When Fe2GeSi (space group P4/mmm, tetragonal) is calculated with PET-OMat-S (machine-learned potential), the atomic volume is 11 Å³ per atom. When a (10-10)-oriented surface of TaWGe (space group P-62m, hexagonal) (18.3 Å film) is calculated with PET-MAD-S 1.6 (machine-learned potential), the surface formation energy is 2.6 J/m2. We ran HSE12 on a (100)-oriented surface of Ti2Ni2CuAl5 (space group P4/mbm, tetragonal) (13.0 Å film) and found that its WF is 4.4 eV. When a sheet of Bi2Te3 (space group Pnma) (1 layer) is calculated with rVV10, the E_f is 0.0 eV atom⁻¹. When MnRe3Al2 (space group Amm2, orthorhombic) is calculated with DFT-PBEsol (remark: doubtful: it relaxed to a cell whose proportions differ from the given one's by over 8%), the E_f is -0.2 eV atom⁻¹. When pyrite-type IrO2 is calculated with DFT (LDA), the near-Fermi-level density of states (DOS, window half-width ≈ 0.4 eV) is 0.614 states/eV per atom. When a (110)-oriented surface of NaCl-type SnSe (10.5 Å film) is calculated with DFT-PBEsol, the surface formation energy is 0.5 J/m2. We ran r2SCAN+SOC on the Ag_Pt⁰ defect (next to 2 Ag, 2 Hf and 8 Pt) in HfPt6Ag (space group P4/mmm, tetragonal) (32-atom cell) and found that its near-Fermi-level density of states (DOS, window half-width ≈ 0.4 eV) is 0.719 states/eV per atom.